DFT results

With r2SCAN, we obtain for an ordered alloy formed by replacing 1 out of every 16 Mo atoms with Cd in Mo (molybdenum) (Im$\bar{3}$m, no. 229) (Mo$_{15}$Cd cell in Pm-3m, no net charge, uniaxial-stress tension in [100], other stress components zero) a strain perpendicular to both the pulling direction and [010] at 12.5% axial extension of -3.7 %, a strain perpendicular to both the pulling direction and [010] at 13.8% axial extension of -4.2 % and a strain perpendicular to both the pulling direction and [010] at 15% axial extension of -4.7 %. Calculations on an ordered alloy with Mn on 1 of 8 Ti sites in TiN (Fm-3m) (neutral Ti7MnN8 cell of symmetry Fm-3m, in tension along [100], other stresses relaxed) with r2SCAN yield a strain perpendicular to both the pulling direction and [010] at 1% axial extension of -0.2 %, a strain perpendicular to both the pulling direction and [010] at 2.5% axial extension of -0.5 %, a strain perpendicular to both the pulling direction and [010] at 5% axial extension of -0.9 %, a strain perpendicular to both the pulling direction and [010] at 7.5% axial extension of -1.3 %, a strain perpendicular to both the pulling direction and [010] at 10% axial extension of -1.7 % and a strain perpendicular to both the pulling direction and [010] at 12.5% axial extension of -2.1 %.